crystal & space group & case & functional & surface energy σ [J/m²] \\
\hline
monoclinic scandium selenide ScSe$_2$(001) surface & C2/m & film thickness 15.7 Å & r2SCAN & 0.38 \\